Simulation summary

SevenNet-0 (machine-learned potential) predicts that Ba2TaO4 [I4/mmm] (at 6 GPa) has a softest optical mode frequency at q = 0 (negative if unstable) of 85.49 cm^-1.